Simulation summary

Compound	Space group	Theory	Result
tetragonal Sr2Pt3AgGa4	P-4m2, #115	r²SCAN	d_NN(Pt–Ga) 2.51 angstrom; d_NN(Ag–Ga) 2.58 angstrom; d_NN(Sr–Ga) 3.37 angstrom
Co2FeSe4	C2/m	r²SCAN	magnetization M 0.00 μ_B/atom